Simulation summary

tetragonal (P42/nmc) ZrO2 with Dy on 12.5% of the cation sites and compensating vacancies on 3.12% of the O sites (stress-free, one quasi-random Zr28Dy4O62 cell) was studied in HSE06 on r²SCAN+rVV10 geometries (remark: the same calculation in r2SCAN+rVV10 missed its lab check; a more distorted form of the stress-free polar phase is lower), where its relative energy (polar Pca2_1 phase = 0) equals -42.6 meV per formula unit.
Within LDA, t-Hf0.5Zr0.5O2:Zn (P42/nmc) with 9.38% Zn on the cation sublattice and 4.69% charge-compensating V_O on the O sublattice (unstressed, disorder represented by a single Zr15Hf14Zn3O61 quasirandom cell) (remark: the same calculation in r2SCAN+rVV10 missed its lab check; the tetragonal cell is distorted, and is tetragonal only on average) is found to have a relative energy (polar Pca2_1 phase = 0) of -45.4 meV per formula unit.
Within r2SCAN, tetragonal (P42/nmc) Hf0.5Zr0.5O2 with Gd on 3.12% of the cation sites, Ga on 3.12% of the cation sites and compensating vacancies on 1.56% of the O sites (stress-free, one quasi-random Hf15Zr15GdGaO63 cell) (remark: the same calculation in r2SCAN+rVV10 missed its lab check) is found to have a relative energy (polar Pca2_1 phase = 0) of 14.8 meV per formula unit.
Within r²SCAN+rVV10, In-substituted m-phase Hf0.5Zr0.5O2 (P21/c) with an In cation fraction of 18.8% and a compensating O-vacancy fraction of 4.69% (unstressed, disorder represented by a single Hf13Zr13In6O61 quasirandom cell) (remark: not checked against measurements; the polar phase is strongly distorted; a more distorted form of the stress-free polar phase is lower) is found to have a relative energy (polar Pca2_1 phase = 0) of -38.3 meV per formula unit.
Within LDA, Hf0.5Zr0.5O2 in the monoclinic P21/c phase, Nb substituting on 12.5% of cation sites and N on 6.25% of anion sites (unstressed, disorder represented by a single Hf14Zr14Nb4O60N4 quasirandom cell) (remark: not checked against measurements) is found to have a relative energy (polar Pca2_1 phase = 0) of -57.1 meV per formula unit.
Within LDA, t-Hf0.5Zr0.5O2:Dy (P42/nmc) with 12.5% Dy on the cation sublattice and 3.12% charge-compensating V_O on the O sublattice (unstressed, disorder represented by a single Hf14Zr14Dy4O62 quasirandom cell) (remark: the same calculation in r2SCAN+rVV10 missed its lab check; the tetragonal cell is distorted, and is tetragonal only on average; nearer to cubic than to tetragonal) is found to have a relative energy (polar Pca2_1 phase = 0) of -38.9 meV per formula unit.
Within PBEsol, orthorhombic Pbcn HfO2 (unstrained) (remark: not checked against measurements) is found to have a relative energy (polar Pca2_1 phase = 0) of 62.6 meV per formula unit.
Within LDA, m-phase HfO2 (P21/c), Ca dopant at 3.12% of cation sites, O vacancies at 1.56% (charge-compensating) and 1.56% (uncompensated) of O sites (unstressed, disorder represented by a single Hf31CaO62 quasirandom cell) (remark: not checked against measurements) is found to have a relative energy (polar Pca2_1 phase = 0) of -37.3 meV per formula unit.